Simulation summary

An In atom (bonded to 5 O at 2.05 to 2.23 Å) in amorphous InGaZnO4 of low density (5.24 g/cm³) (defect-free, quenched sample 8) was studied in HSE06 on r²SCAN geometries (remark: such values missed their lab check, which had only other elements; a learned potential made the glass), where its ¹¹⁵In quadrupolar coupling constant C_Q equals 256 MHz.